Formula	Symmetry	Case	Functional	Remark	Lowest principal component of the activation elastic dipole tensor, transition state minus the orientation average of the ground state (positive if the crystal expands) [eV]	ΔP2 (ΔP1 ≤ ΔP2 ≤ ΔP3), principal values of the saddle-point elastic dipole minus the orientation-averaged ground-state dipole, positive = expansive [eV]	max. principal value of the migration dipole tensor, transition state minus orientational average of the ground state (> 0 for expansion) [eV]
cubic Y2O3	Ia-3	Si migration by the interstitial mechanism, path: the lowest for long-range travel, charge 0	HSE06 hybrid DFT	a rival form or path lies close; not checked against measurements	-4.5	2.4	5.9
CaF2	Fm-3m	He migration by the interstitial mechanism, path: the lowest for long-range travel, charge 0	r2SCAN meta-GGA	not checked against measurements	2.7	3.1	4.8
α-quartz GeO2	P3121	Zn migration by the interstitial mechanism, path: the lowest for long-range travel along one line, charge +2	HSE06 hybrid DFT	a rival form or path lies close; not checked against measurements	-2.0	-1.8	2.5
cubic BAs	F-43m	Hf_i diffusion, path: the lowest for long-range travel, charge +2	HSE06 hybrid DFT	not checked against measurements	-20.1	-1.9	30.2
BN	F-43m	B-vacancy-assisted migration of B-site Sn, path: the lowest for long-range travel, charge -2	r2SCAN meta-GGA	not checked against measurements	-9.1	-0.8	19.7
Si2N2O	Cmc2_1	interstitial vanadium diffusion, path: the lowest for long-range travel along one line, charge +2	r2SCAN meta-GGA	a rival form or path lies close; the supercell may bias an open shell's anisotropy; not checked against measurements	2.5	4.9	11.8
hexagonal La2O3	P-3m1	Pt migration by the interstitial mechanism, path: the lowest for long-range travel within one plane, charge +2	HSE06 hybrid DFT	a rival form or path lies close; not checked against measurements	-4.0	-2.6	9.8
zinc blende GaP	F-43m	Ga-vacancy-assisted migration of Ga-site Sn, path: the lowest for long-range travel, charge -2	r2SCAN meta-GGA	a rival form or path lies close; not checked against measurements	-4.1	0.0	5.7
zinc blende ZnS	F-43m	Cr_i diffusion, path: the lowest for long-range travel, charge +1	HSE06 hybrid DFT	not checked against measurements	-0.7	3.2	3.2
β-Ga2O3	C2/m	S migration by the vacancy mechanism, path: the lowest for long-range travel along one line, on O's site, paired with a vacancy of O, charge 0	HSE06 hybrid DFT	a rival form or path lies close; not checked against measurements	0.5	5.4	15.0
rock salt MgO	-	Co_i diffusion, path: the lowest for long-range travel, charge +1	HSE06 hybrid DFT	a rival form or path lies close; the supercell may bias an open shell's anisotropy; not checked against measurements	-13.1	3.7	11.3
rock-salt ZrN	Fm-3m	Ni migration by the vacancy mechanism, path: the lowest for long-range travel, on Zr's site, paired with a vacancy of Zr	r2SCAN meta-GGA	a rival form or path lies close; not checked against measurements	1.9	5.4	17.4